tetragonal HfV2Co (P4/nmm, no. 129)
functional: r2SCAN
maximum local moment m_max: 1.62 Bohr magnetons
μ_0M_s: 0.06 T
abs(P(E_F)): 33 %

Y2Se3 (R-3c)
functional: r²SCAN+rVV10
density ρ: 4.83 g/cc
atomisation energy per atom: 5.52 eV atom⁻¹
experimental value: Y2Se3 (Fddd): density = 5.13 g/cm³

Mn2NbO6 (P42nm)
functional: r²SCAN+U
average volume per atom: 11 A^3/atom

trigonal InGe2 (P-3, no. 147)
functional: r2SCAN
E_f: 0.0 eV atom⁻¹

tetragonal CoPd5Te (P4/mmm, no. 123)
functional: r2SCAN
shear modulus: 50 GPa
Young's modulus E: 134 GPa

orthorhombic LiFe3Ni3SiP3 (Amm2, no. 38)
functional: PBEsol+DMFT at 600 K with a fixed double counting, paramagnetic
energy gap from paramagnetic DMFT: 0.0 eV
DMFT mass enhancement 1/Z: 2.00
Sommerfeld constant per formula unit calculated within DMFT: 55.6 mJ/(mol K²)
largest instantaneous local magnetic moment along one axis from DMFT: 2.00 Bohr magnetons
largest long-lived local moment along one axis in paramagnetic DMFT: 1.10 Bohr magnetons

monoclinic Ga2CrO5 (C2/m, no. 12)
functional: r²SCAN+U+rVV10
average volume per atom: 10 A^3/atom

tetragonal Bi2HgO6 (P4_2/mnm, no. 136)
functional: r2SCAN
average volume per atom: 14 A^3/atom

SrIrIn (P4/nmm)
functional: r2SCAN
shear modulus: 28 GPa
Young's modulus E: 70 GPa

HfZr2N4 (P63/mmc)
functional: r2SCAN
calculated band-gap energy: 1.4 eV

hexagonal LiScP (P-62m, no. 189)
functional: r2SCAN
average volume per atom: 16 A^3/atom

CoNbTe2 (P21/c), (100) surface
functional: r2SCAN
surface energy per unit area: 0.1 J/m²

tetragonal Ba2La2NbAs5 (I4/mmm, no. 139)
functional: r2SCAN
maximum local moment m_max: 0.27 Bohr magnetons
μ_0M_s: 0.00 T
abs(P(E_F)): 0.00 %
lowest energy among non-FM spin configurations, referenced to FM: -6 meV per magnetic atom

cubic Hf6Zr2C (Fm-3m, no. 225)
functional: r2SCAN
E_f: -0.2 eV atom⁻¹

cubic BeAl2O4 (Fd-3m, no. 227)
functional: r2SCAN
shear modulus: 168 GPa
Young's modulus E: 405 GPa
experimental value: BeAl2O4 (chrysoberyl, Pnma): shear modulus = 160 GPa (single crystal, 298 K, isotropic average); BeAl2O4 (Pnma): Young's modulus = 446 GPa

cubic LiNbFeAl (F-43m, no. 216)
functional: r2SCAN
shear modulus: 90 GPa
Young's modulus E: 217 GPa